Calculated properties

HgCd5Se2Te4 in P3m1 by Stillinger-Weber (force field) → single-crystal elastic constant C44 19.23 GPa, Hill-averaged Poisson ratio 0.299, polycrystalline longitudinal elastic wave velocity vl 3.446 km s⁻¹, transverse acoustic velocity vT in polycrystalline form 1.844 km s⁻¹, ΘD (elastic) 193.5 K
Ta3SbSe16I2 in F222, on the lattice of Ta3NbSe16I2 by GGA-PBE → density of states within about 0.4 eV of the Fermi energy 0.310 states/eV per atom
TaWMo2N2 in P21/m by GGA-PBEsol → lattice parameter a 6.089 Å, unit cell dimension b 3.045 Å, lattice parameter c 7.745 Å, density 13.52 g/cm^3, mean distance to the closest neighbouring atom 2.139 Å, ∠(a, c) of the conventional cell 90.04 degrees
beryllium in No. 194, -1.6% (0001) biaxial strain by GGA-PBEsol → lowest optical-branch frequency at the BZ center (negative for an imaginary mode) 477.8 cm-1
O3-lithium titanium disulfide by GGA-PBEsol → density of states within about 0.2 eV of the Fermi energy 0.542 states/eV per atom, avg. Fermi velocity vF 3.467 10⁵ m/s, GH 48.35 GPa, VRH-averaged elastic modulus E 118.4 GPa, single-crystal elastic constant C11 159.0 GPa, single-crystal elastic constant C12 36.06 GPa
Pb3Ge7C2 in Cm by GGA-PBEsol → density of states within about 0.4 eV of the Fermi energy 0.327 states/eV per atom
AgCuCoSn in No. 216, under 10 GPa pressure by GGA-PBEsol (remark: doubtful) → net magnetic moment μ 0.10 Bohr magnetons per atom
potassium chromite in No. 12 by rSCAN → electron effective mass 1.75 m₀
BiNiTiO5 in No. 2 by PBE+U → E_form -2.06 eV per atom
CuMnO2 in P-1, at 4.5 GPa by r²SCANh → net magnetic moment μ 0.00 Bohr magnetons per atom
MgZn7O8 in No. 8 by PBE+D3(BJ) → volume per atom 12.0 Å³ per atom
TaVN2 in No. 164 by DFT-LDA (remark: doubtful: it includes the strain energy of another functional's geometry) → E_form -1.60 eV per atom
fcc chromium(II) hydride by PET-OMat-S (machine-learned potential) (remark: not the ground state) → E_form 0.03 eV per atom
HfZr in No. 164 by GGA-PBEsol → E_form 0.00 eV per atom
YSc5N6 in No. 47, +0.8% (001) biaxial strain by r²SCAN → lattice parameter a 3.258 Å, unit cell dimension b 4.627 Å, lattice parameter c 9.687 Å, density 4.522 g/cm^3, mean distance to the closest neighbouring atom 2.268 Å, shortest Y–neighbor distance in the first coordination shell 2.314 Å
ScBN2 in No. 39, lattice parameters set to GaBN2 values by r²SCAN+rVV10 → mean distance to the closest neighbouring atom 1.534 Å, avg. NN distance at the Sc site (3 neighbors) 2.048 Å